3C-SiC (F$\bar{4}$3m), Cr$_{\mathrm{i}}$, charge +1, 5 unpaired electrons, no free-carrier scattering by r2SCAN + T-matrix and Boltzmann transport (remark: this method missed its lab check on dopants that give free carriers; the defect's scattering is probably a little low; leaves out scattering by the defect's spin or reorientation; may not be converged in the phonon mesh) -> lattice thermal conductivity at 300 K for a defect concentration of 1 × 10¹⁷ cm⁻³ 503 W/m·K, κ$_{L}$ at 300 K with 1 × 10¹⁸ defects/cm³ 490 W/m·K, κ$_{L}$ at 300 K with 1 × 10¹⁹ defects/cm³ 402 W/m·K, 300 K lattice thermal conductivity at a defect density of 1E20 cm-3 222 W/m·K
Ti (P6$_{3}$/mmc), free-standing 0.51 nm thick (10-10) film, 4 atomic layers, both faces Ti-terminated and cut 0.85 Å above the next layer by RPBE on rescaled r2SCAN geometries (remark: this method missed its lab check on elements' work functions) -> work function Φ 3.67 eV
the reaction Si3H8* → SiH3SiH2SiH2* + H* on Si-terminated NbSi2(10-12) precovered with 3.9 N(CH3)2 per nm², 1.53 nm² cell by rev-vdW-DF2 (remark: this method missed its lab check on clean surfaces' barriers; an adsorbed state may be short-lived; it may split as it lands; the surface itself rearranges; the layer rearranges into a higher form than its reference, and a lower one may exist) -> forward activation barrier from the adsorbed reactant 0.01 eV
gaseous GeMe3, name: trimethylgermanium by binary-encounter-Bethe (BEB) theory on G0W0 levels//ωB97X-D3(BJ) (remark: not checked against measurements) -> Maxwellian EII rate coefficient at kT_e = 2 eV 6.5e-16 m³/s, Maxwellian EII rate coefficient at kT_e = 3 eV 4.1e-15 m³/s, Maxwellian EII rate coefficient at kT_e = 5 eV 2.3e-14 m³/s, Maxwellian EII rate coefficient at kT_e = 10 eV 1.1e-13 m³/s
amorphous In-Ga-Zn oxide (In:Ga:Zn = 5:1:6), O atom (bonded to 1 In and 3 Zn; 3.08 Å from the defect) at interstitial H (charge -1; as H on metal; nearest metals Zn at 1.6 Å, In at 2.0 Å, In at 3.3 Å, In at 3.3 Å and Zn at 3.4 Å) by r2SCAN meta-GGA (remark: such values missed their lab check; a learned potential made the glass; usually not the lowest form at this charge; the sign means little, as η is near 1) -> ¹⁷O QCC (C_Q) -2.61 MHz, quadrupolar asymmetry 0.99
Mo(CH$_{2}$CHCHCH$_{2}$)$_{2}$(CH$_{2}$CHCHCH)* → Mo(CH$_{2}$CHCHCH$_{2}$)$_{2}$* + CH$_{2}$CHCHCH* on Mo(110) by rev-vdW-DF2 (remark: this method puts whole depositions too far uphill) -> Δ$_{r}$E for separately adsorbed species 0.20 eV
boron on Si sites in the B20 CoSi(001) / N-terminated TiN(111) coincidence interface, one solute atom per 1.15 nm², matched at 6:15 surface cells, rotated by 0°, TiN strained by 1.5% and -2.4% by r2SCAN meta-GGA (remark: not checked against measurements; an idealized interface, with no sites tried inside the TiN; r2SCAN probably overstates its magnetism; may not be fully relaxed; the host has moments that may be an artifact; the interface was relaxed in a higher electronic state) -> ΔE$_{FS}$ of a substitutional solute, bulk CoSi site to CoSi fracture surface (negative if bound) -0.26 eV
(101) surface of α-cristobalite SiO$_{2}$ with 4.9 Q³ silanols/nm², band of the torsion of OH bonded to Si (the 3rd highest in wavenumber of 3 such; one mode per cell) at the reacting site after the step O-Mo(NMe2)3* → O-MoH(NMe2)2* + MeN=CH2 (earlier: Mo(NMe2)4 binds at O-H and loses NMe2 as HNMe2), 1.6 nm² cell by DFT (PBEsol) (remark: such values missed their lab check in r2SCAN+rVV10; the product may have lower forms) -> ν̃_harm 517 1/cm
2H-MoS$_{2}$, O$_{\mathrm{S}}$–Se$_{\mathrm{S}}$ pair, 2H polytype, at the measured lattice, charge 0, C1 symmetry, local vibrational mode: the highest of 4 by DFT (PBEsol) -> ν$_{harm}$ 542 1/cm
Al(CH$_{3}$)$_{3}$ on the Al/Co-terminated (110) surface of CoAl at an initial PF$_{3}$ coverage of 3.3 nm⁻², 0.91 nm² cell by rev-vdW-DF2 (remark: it may split as it lands) -> nearest surface Co distance from adsorbate Al 2.37 angstrom, shortest bond from adsorbate Al to surface Al 2.64 angstrom, nearest surface Co distance from adsorbate C 2.12 angstrom, maximum Al-C bond length within the adsorbate 2.19 angstrom
WC (P$\bar{6}$m2), hafnium diffusion by exchange with a vacancy, on W's site, paired with a vacancy of W by PBEsol on r2SCAN geometries (remark: not checked against measurements; activation energies built on it missed their lab check) -> migration barrier within the (001) plane 4.02 eV, upper-bound activation energy for migration in three dimensions 4.06 eV, energy of the highest solute–vacancy exchange transition state above the lowest-energy solute–vacancy pair 2.25 eV
the aqueous cleavage of the Si-N bond of SiF3-NHSiH3 (a cluster model of silicon nitride) by acid hydrolysis with H3O⁺, no further explicit waters, etchant at 1 mol/L, associative path by r2SCAN-D4/SMD//B3LYP-D4 (remark: this method missed its lab check; with so few waters the barrier may be far off; ωB97M-V's Si-N barriers are far below those from measured etch rates) -> effective activation Gibbs energy at 25 °C (maximum rise above the lowest preceding minimum, reactants included) 89.7 kJ mol⁻¹, log10 of the reaction rate per bond in 1/s from the Eyring equation at 25 °C with 1 M etchant -2.9
GaN(0001), with three F for every four top Ga atoms, ligand transfer F* + SiHCl(CH3)2 → Cl* + SiHF(CH3)2, which hands Cl to a top Ga atom (originally bonded to 3 N and 3 F), 1.40 nm² cell by rev-vdW-DF2//r2SCAN+rVV10 (remark: not checked against measurements; other bonds change too; the polar slab has an unscreened field) -> reaction energy at infinite separation of both reactants and products -0.60 eV, E$_{des}$(product) 0.99 eV
α-quartz GeO2 (P3121), vacancy of Ge, net spin 0 μB at charge -2 and 1 μB at charge -3, in a metastable form at charge -2 by r2SCAN meta-GGA (remark: a lower electronic state was found; one charge is never the lowest (negative U); an unsure charge correction; from an extrapolated curve; such values missed their lab check) -> Franck–Condon shift d$_{FC}$ in charge state -3, from the geometry of charge state -2 2.70 eV
zinc-blende InAs (F$\bar{4}$3m), Mo$_{\mathrm{In}}$, charge +1, 2 unpaired electrons, no free-carrier scattering, 1e20 defects/cm³ by r2SCAN + T-matrix and Boltzmann transport (remark: this method missed its lab check on dopants that give free carriers; the defect's scattering is probably a little low; leaves out scattering by the defect's spin or reorientation; the host's gap nearly or wholly closes in this functional) -> suppression of the phonon thermal conductivity at 300 K 23 %, additional thermal resistivity at 300 K 13 m K/kW
wurtzite ZnO (P6$_{3}$mc), Ag$_{\mathrm{Zn}}$–Mg$_{\mathrm{Zn}}$ pair, charge 0, spin 1/2, about C1 symmetry, nucleus: O with 1 Mg at 1.92 Å, 2 Zn at 1.97 to 1.99 Å and 1 Ag at 2.09 Å, 2.09 Å from the atom with the most spin by PBEsol on HSE06 geometries -> isotropic ¹⁷O HFCC -9.06 MHz, axial component of the ¹⁷O hyperfine tensor, (A∥ − A$_{iso}$)/2 -19.9 MHz, ¹⁷O quadrupolar coupling constant C$_{Q}$ -2.36 MHz, Voronoi spin population of the atom 0.125 electrons